Relaxed structures from a DFT study of S on N's site next to a vacancy of Ga in GaN (P63mc)

They can include metastable forms, forms that only their symmetry keeps from distorting, and reference structures, such as a clean host or a free molecule. Many lattices were held, and may come from another functional. Learned potentials proposed many of the starting structures, and made any amorphous part.

A supercell with the defect (35 Ga, 35 N and 1 S atoms, charge -1, net moment 1 μB), relaxed in r2SCAN:
71
Lattice="-7.9599 2.7574 5.1846 7.9599 -2.7574 5.1846 4.7759 8.2721 5.1846" pbc="T T T"
N 0.014 1.836 1.941
Ga -1.595 0.927 2.619
Ga 1.59 0.923 2.6
N 6.364 -1.792 4.533
N 4.78 0.937 4.547
N -1.598 1.062 4.479
N 1.62 0.952 4.55
N -3.205 3.695 4.557
N 0.023 3.684 4.553
N 3.185 3.689 4.552
Ga 3.164 7.374 5.076
Ga 4.787 -0.908 5.183
Ga -3.142 1.815 5.178
Ga -0.039 1.808 5.172
Ga 6.378 1.832 5.196
Ga 3.197 1.862 5.195
Ga -1.583 4.561 5.182
Ga 1.588 4.604 5.189
Ga 4.782 4.59 5.171
N 3.159 7.383 7.041
N 4.764 -0.912 7.12
N -3.191 1.846 7.139
N 0.006 1.842 7.133
N 3.188 1.839 7.144
N 6.369 1.831 7.148
N -4.775 4.593 7.148
N -1.582 4.59 7.14
N 1.601 4.592 7.14
N 4.773 4.576 7.123
N -0.009 7.36 7.135
N 6.378 7.363 7.121
N 7.948 4.599 7.152
Ga 4.75 6.45 7.604
Ga -1.593 0.885 7.731
Ga 1.615 6.455 7.719
Ga 1.584 0.929 7.78
Ga 4.776 0.908 7.795
Ga 7.961 0.905 7.794
Ga -3.177 3.672 7.777
Ga 0.009 3.668 7.776
Ga 3.183 3.672 7.785
Ga 6.367 3.672 7.783
Ga 9.574 3.689 7.766
Ga -4.784 6.43 7.792
Ga -1.572 6.421 7.798
Ga 7.964 6.441 7.777
Ga 0.016 9.193 7.791
N 1.393 6.319 9.635
N 1.579 0.915 9.728
N 3.165 3.633 9.739
N 0.002 3.672 9.731
N 6.364 3.656 9.736
N 9.509 3.67 9.743
N -1.58 6.428 9.746
N 7.954 6.443 9.731
N 0.007 9.199 9.736
S 4.426 6.6 9.833
N -3.161 9.178 9.752
Ga -0.009 1.833 10.372
Ga 3.167 1.806 10.381
Ga 4.762 4.465 10.432
Ga 1.602 4.567 10.395
Ga 7.944 4.598 10.371
Ga -0.001 7.389 10.4
Ga 6.447 7.43 10.429
Ga -1.582 10.112 10.351
N 1.588 4.587 12.331
N 4.788 4.562 12.364
N 6.386 7.355 12.357
N 3.177 7.34 12.513
Ga 4.747 6.444 12.951

A supercell with the defect (35 Ga, 35 N and 1 S atoms, charge -1, net moment 1 μB), relaxed in HSE06:
71
Lattice="-7.9599 2.7574 5.1846 7.9599 -2.7574 5.1846 4.7759 8.2721 5.1846" pbc="T T T"
N 0.017 1.839 1.941
Ga -1.593 0.931 2.62
Ga 1.59 0.924 2.599
N 6.364 -1.79 4.538
N 4.78 0.937 4.548
N -1.594 1.08 4.474
N 1.621 0.953 4.551
N -3.205 3.698 4.557
N 0.024 3.691 4.553
N 3.185 3.69 4.552
Ga 3.165 7.376 5.072
Ga 4.788 -0.907 5.183
Ga -3.137 1.817 5.176
Ga -0.038 1.813 5.169
Ga 6.377 1.832 5.196
Ga 3.197 1.862 5.193
Ga -1.583 4.562 5.181
Ga 1.588 4.604 5.188
Ga 4.781 4.589 5.17
N 3.159 7.383 7.042
N 4.763 -0.91 7.12
N -3.19 1.846 7.14
N 0.008 1.843 7.133
N 3.188 1.84 7.145
N 6.37 1.833 7.149
N -4.775 4.593 7.149
N -1.582 4.59 7.141
N 1.602 4.59 7.139
N 4.773 4.576 7.124
N -0.011 7.361 7.134
N 6.379 7.363 7.122
N 7.949 4.599 7.152
Ga 4.749 6.451 7.596
Ga -1.591 0.886 7.733
Ga 1.613 6.453 7.703
Ga 1.585 0.93 7.78
Ga 4.776 0.908 7.795
Ga 7.961 0.906 7.794
Ga -3.177 3.672 7.776
Ga 0.008 3.666 7.775
Ga 3.184 3.672 7.784
Ga 6.367 3.673 7.782
Ga 9.575 3.69 7.771
Ga -4.783 6.43 7.793
Ga -1.574 6.422 7.797
Ga 7.966 6.443 7.776
Ga 0.016 9.194 7.79
N 1.376 6.305 9.626
N 1.581 0.915 9.729
N 3.165 3.633 9.74
N 0.001 3.671 9.731
N 6.362 3.658 9.736
N 9.509 3.671 9.749
N -1.582 6.427 9.746
N 7.954 6.445 9.732
N 0.01 9.198 9.737
S 4.426 6.599 9.832
N -3.158 9.177 9.758
Ga -0.009 1.833 10.372
Ga 3.168 1.806 10.381
Ga 4.762 4.461 10.434
Ga 1.601 4.555 10.397
Ga 7.942 4.6 10.37
Ga -0.011 7.391 10.4
Ga 6.45 7.434 10.431
Ga -1.58 10.113 10.35
N 1.59 4.588 12.331
N 4.787 4.561 12.365
N 6.388 7.357 12.358
N 3.179 7.341 12.54
Ga 4.749 6.444 12.953

A supercell with the defect (35 Ga, 35 N and 1 S atoms, charge -1, net moment 1 μB), relaxed in PBEsol:
71
Lattice="-7.9599 2.7574 5.1846 7.9599 -2.7574 5.1846 4.7759 8.2721 5.1846" pbc="T T T"
N 0.01 1.827 1.942
Ga -1.597 0.912 2.604
Ga 1.591 0.918 2.598
N 6.366 -1.808 4.528
N 1.623 0.948 4.549
N 4.779 0.93 4.544
N -1.594 1.09 4.472
N 0.016 3.682 4.545
N 3.175 3.688 4.547
N -3.207 3.689 4.553
Ga 3.157 7.363 5.093
Ga 4.789 -0.913 5.178
Ga -3.163 1.814 5.177
Ga -0.018 1.815 5.175
Ga 6.38 1.832 5.187
Ga 3.2 1.861 5.191
Ga -1.589 4.563 5.18
Ga 1.584 4.603 5.188
Ga 4.771 4.587 5.173
N 4.768 -0.917 7.119
N -3.192 1.841 7.135
N 0.009 1.84 7.131
N 3.189 1.837 7.141
N 6.367 1.83 7.143
N -4.777 4.589 7.144
N -1.584 4.586 7.137
N 1.599 4.588 7.131
N 4.768 4.582 7.129
N 7.944 4.594 7.142
N -0.015 7.358 7.126
N 3.146 7.371 7.05
N 6.372 7.356 7.124
Ga 4.74 6.452 7.622
Ga -1.59 0.903 7.736
Ga 9.556 3.676 7.749
Ga 1.59 0.926 7.781
Ga 4.777 0.906 7.789
Ga 7.96 0.903 7.782
Ga -3.179 3.672 7.775
Ga 0.011 3.671 7.78
Ga 3.177 3.673 7.785
Ga 6.364 3.673 7.776
Ga -4.79 6.429 7.786
Ga -1.573 6.419 7.8
Ga 1.595 6.443 7.777
Ga 7.961 6.43 7.77
Ga 0.018 9.183 7.789
N 1.58 0.907 9.728
N 3.159 3.637 9.736
N -0.006 3.653 9.73
N 6.359 3.657 9.73
N 9.51 3.666 9.724
N 1.415 6.34 9.652
N -1.609 6.426 9.745
N 7.964 6.438 9.724
N -3.17 9.178 9.75
N 0.001 9.19 9.734
S 4.418 6.629 9.864
Ga -0.006 1.828 10.37
Ga 3.163 1.813 10.377
Ga 4.757 4.471 10.427
Ga 1.59 4.611 10.367
Ga 7.943 4.594 10.37
Ga 0.016 7.353 10.373
Ga 6.458 7.419 10.423
Ga -1.584 10.103 10.352
N 1.585 4.582 12.319
N 4.784 4.559 12.36
N 6.391 7.354 12.356
N 3.184 7.34 12.538
Ga 4.769 6.431 12.954

A supercell with the defect (35 Ga, 35 N and 1 S atoms, charge -1, net moment 1 μB), relaxed in RPBE:
71
Lattice="-7.9599 2.7574 5.1846 7.9599 -2.7574 5.1846 4.7759 8.2721 5.1846" pbc="T T T"
N 0.006 1.826 1.943
Ga -1.597 0.908 2.615
Ga 1.589 0.918 2.597
N 6.365 -1.809 4.519
N 1.621 0.947 4.548
N 4.78 0.93 4.544
N -1.598 1.039 4.491
N 0.014 3.677 4.547
N 3.177 3.688 4.549
N -3.205 3.684 4.553
Ga 3.157 7.364 5.094
Ga 4.788 -0.915 5.177
Ga -3.159 1.806 5.176
Ga -0.026 1.806 5.173
Ga 6.381 1.834 5.188
Ga 3.199 1.859 5.191
Ga -1.589 4.564 5.18
Ga 1.584 4.603 5.189
Ga 4.773 4.59 5.174
N 3.15 7.373 7.048
N 4.77 -0.919 7.119
N -3.194 1.842 7.135
N 0.009 1.841 7.129
N 3.19 1.837 7.142
N 6.367 1.83 7.144
N -4.777 4.59 7.145
N -1.584 4.587 7.137
N 1.599 4.594 7.135
N 4.769 4.584 7.132
N 7.944 4.595 7.143
N -0.009 7.356 7.129
N 6.371 7.355 7.127
Ga 4.74 6.452 7.635
Ga -1.591 0.899 7.724
Ga 9.558 3.677 7.743
Ga 1.589 0.926 7.78
Ga 4.777 0.905 7.789
Ga 7.96 0.902 7.782
Ga -3.179 3.672 7.775
Ga 0.011 3.672 7.779
Ga 3.178 3.673 7.786
Ga 6.365 3.673 7.777
Ga -4.788 6.429 7.786
Ga -1.571 6.42 7.801
Ga 1.604 6.448 7.784
Ga 7.96 6.431 7.771
Ga 0.017 9.184 7.789
N 1.579 0.909 9.728
N 3.162 3.638 9.736
N -0.001 3.659 9.731
N 6.359 3.661 9.731
N 9.512 3.666 9.719
N -1.602 6.429 9.747
N 1.45 6.363 9.67
N 7.959 6.436 9.725
N -3.173 9.18 9.743
N -0.001 9.192 9.734
S 4.394 6.642 9.873
Ga -0.008 1.83 10.368
Ga 3.165 1.812 10.377
Ga 4.758 4.484 10.422
Ga 1.597 4.616 10.369
Ga 7.946 4.593 10.37
Ga 0.022 7.358 10.375
Ga 6.446 7.413 10.418
Ga -1.587 10.104 10.353
N 1.585 4.581 12.32
N 4.786 4.561 12.359
N 6.39 7.353 12.354
N 3.181 7.339 12.492
Ga 4.765 6.433 12.947
